Q: What does HSE give for a (10-10)-oriented Ni2 Pd1 surface (space group P-3m1) (9.0 Å thick film)?
A: The work function Φ is 4.4 eV.

Q: What does HSE give for the (11-20) surface of CaRuGa2 (space group R-3m) (10.5 Å film)?
A: The work function Φ is 3.9 eV.

Q: What does vdW-DF3-opt2 give for a (110)-oriented Mo1 Pd1 V2 surface (space group P4/mmm) (6.5 Å thick film)?
A: The work function Φ is 4.9 eV.

Q: What does HISS give for the (101) surface of Sr6Sb3O2 (space group I4/mmm) (4.9 Å film)?
A: The work function Φ is 3.2 eV.

Q: What does optB88-vdW give for a (0001)-oriented Bi8 Pd3 Pt1 surface (space group R-3) (3.9 Å thick film) (remark: doubtful)?
A: The work function Φ is 4.1 eV.

Task: estimate the LDA result for a (100)-oriented Ti1 V3 surface (space group P4/nmm) (8.9 Å thick film).
Answer: work function Φ 3.8 eV

Task: estimate the GGA-PBEsol result for the (0001) surface of Pd2SnSe3 (space group P-3m1) (10.0 Å film).
Answer: work function Φ 4.6 eV

Q: What does r²SCAN give for a thin film exposing the (100) face of P1 S2 Sc4 Si1 (thickness ~10 Å, In replacing the outermost Sc atoms)?
A: The work function Φ is 4.0 eV.